Calculated properties

Zr3TiSeTe7 [P3m1], neutral Se-on-Te antisite (site 7 of 7), 36-atom cell, from the pure elements / r²SCAN+D3(BJ) / formation energy: -0.4 eV
Hf2AsP [P63/mmc], (11-20) surface, 3.7 Å film / DFT-PBEsol / workfunction: 4.7 eV